DFT results

Calculations on the Al–Au complex (AlSi–AuSi) in diamond cubic Si (#227) (charge -1, spin 1/2, about Cs symmetry, nucleus: Si with 4 Si at 2.32 to 2.36 Å, 4.7 Å from the atom with the most spin, mean of 2 alike) with DD-PBE0 on HSE06 geometries (remark: the isotropic part lacks core polarization) yield an isotropic ²⁹Si hyperfine coupling a of -11.6 MHz and an axial ²⁹Si hyperfine coupling b (A∥ = a + 2b) of -2.54 MHz.